DFT results

[r²SCAN on r²SCAN+rVV10 geometries] bare monoclinic HfO2(-111), surface O atom (bonded to 2 Hf, and to C of the adsorbate; level with the adsorbate-free surface's top heavy atom) beside intact adsorbed EtCOOH, coverage 0.76 per nm² (remark: at best metastable, as a reacted form is lower; a bond of the surface opens): Bader effective charge of oxygen in the ground state = -1.27 e, q_Bader(O) with the core hole (hole charge included) = -0.75 e
[r2SCAN] monoclinic ZrO2, (Cl_O + Mg_Zr) complex, q = +3, 3-fold coordinated O site, host O–Zr bond lengths 2.05–2.16 Å: Bader charge on a single O atom at 3.3 Å from the defect centre = -1.30 e, Bader charge on a single Zr atom at 3.4 Å from the defect centre = 2.63 e, Bader charge on a single O atom at 3.6 Å from the defect centre = -1.26 e, Bader charge on a single O atom at 3.7 Å from the defect centre = -1.24 e, Bader charge on a single Zr atom at 3.9 Å from the defect centre = 2.65 e, Bader charge on a single O atom at 3.9 Å from the defect centre = -1.35 e
[r2SCAN] ordered Hf0.5Zr0.5O2 (space group No. 7), (N_O + Y_Zr) complex, +2 charge state, polar o-phase, Hf and Zr ordered on alternate (001) planes, O site with O–Hf = 2.04–2.13 Å (×2) and O–Zr = 2.17 Å (×1): mean Bader charge on 2 O atoms at 3.8 Å from the defect centre = -1.33 e, Bader charge on a single O atom at 4.0 Å from the defect centre = -1.34 e, Bader charge on a single O atom at 4.4 Å from the defect centre = -1.32 e, Bader charge on a single O atom at 4.6 Å from the defect centre = -1.32 e, Bader charge on a single Zr atom at 4.7 Å from the defect centre = 2.68 e
[r²SCAN on r²SCAN+rVV10 geometries] bare alpha-Al2O3 (0001), surface O atom (bonded to 5 Al; 2.2 Å below the adsorbate-free surface's top heavy atom; one of 2 alike) beside reacted SF4 (split into F3S (on O) and F (on Al)), adsorbate coverage of 0.73 per nm² (remark: other products may be lower): Bader effective charge of oxygen in the ground state = -1.70 e, q_Bader(O) with the core hole (hole charge included) = -0.99 e, difference between the highest and lowest initial-state O 1s shifts of like atoms = 0.14 eV
[r²SCAN on r²SCAN+rVV10 geometries] am-SiO2 with a surface OH concentration of 4.1 per nm², surface O atom (bonded to Si, and to Si of the adsorbate; 0.4 Å below the adsorbate-free surface's top heavy atom) beside the adsorbed product of the step O-SiH2(NEt2)* → O-SiH2(NHEt)* + CH2=CH2 (earlier: SiH2(NEt2)2 binds at O-H and loses NEt2 as HNEt2), adsorbate coverage of 0.69 per nm² (remark: one small patch, and a learned potential made the glass; the surface is metastable, as it has a lower form; the product may have lower forms): Bader effective charge of oxygen in the ground state = -1.63 e, q_Bader(O) with the core hole (hole charge included) = -0.90 e
[r2SCAN] hexagonal La2O3 (space group No. 164), (Zr_La + H_i) complex, charge 0, on the O site with 4 La at 2.37 to 2.45 Å, atom: O with 1 Zr at 2.20 Å and 5 La at 2.62 to 3.24 Å, 2.2 Å from the defect: ground-state partial charge on oxygen from Bader analysis = -1.42 e, Bader charge difference Δq of O (defective minus pristine crystal) = 0.02 e
[r2SCAN] bixbyite Y2O3, (Ge_Y + Hf_Y) complex, charge -2, on the Y site with 6 O at 2.28 Å and the Y site with 6 O at 2.25 to 2.33 Å, atom: O with 1 Hf at 1.97 Å and 2 Y at 2.20 to 2.31 Å, 2.0 Å from the defect: ground-state partial charge on oxygen from Bader analysis = -1.37 e, Bader charge difference Δq of O (defective minus pristine crystal) = 0.10 e